Simulation summary

At the PBEsol ΔSCF on HSE06 geometries level, an Al atom (bonded to 4 O at 1.76 to 1.83 Å; 2.7 Å from the defect's centre; 1.7 Å into the amorphous Al2O3 from the interface) at an O vacancy with added N (charge +4; spin moment 1 μB; 0.4 Å into the amorphous Al2O3 from the interface) in a stack of amorphous Al2O3 on amorphous InGaZnO4 (remark: atoms' shifts narrowly missed their lab check; one small model of the interface; includes a wider rearrangement of the stack; an unsure alignment; atoms move off their sites; the passivant doesn't stay bonded at the defect; the frozen core made Al's shifts 12% off in test molecules) shows an initial-state part of ΔEB(Al 2p) w.r.t. the mean EB of interior sites in amorphous Al2O3 with the defect absent of 1.78 eV and a core-hole screening part of the aluminum 2p XPS peak shift from the mean position inside the defect-free amorphous Al2O3 layer of -0.11 eV.
At the PBEsol ΔSCF on HSE06 geometries level, an Al atom (bonded to 1 F at 1.74 Å, 4 O at 1.91 to 2.19 Å and 1 As at 2.66 Å; bonded to the added F; 1.2 Å into the amorphous Al2O3 from the interface) at an As dangling bond (backed by one Al, one Ga and one In) with added F (charge -1; spin moment 1 μB; 0.3 Å into the In0.5Ga0.5As from the interface) in a stack of Al2O3 on the As-terminated (001) face of In0.5Ga0.5As (remark: atoms' shifts narrowly missed their lab check; one small model of the interface; the alloy is an ordered stand-in; the passivant doesn't stay bonded at the defect; the defect has rebonded away from its first site; the frozen core made Al's shifts 12% off in test molecules) shows an initial-state part of ΔEB(Al 2p) w.r.t. the mean EB of interior sites in amorphous Al2O3 with the defect absent of -0.21 eV and a core-hole screening part of the aluminum 2p XPS peak shift from the mean position inside the defect-free amorphous Al2O3 layer of -0.74 eV.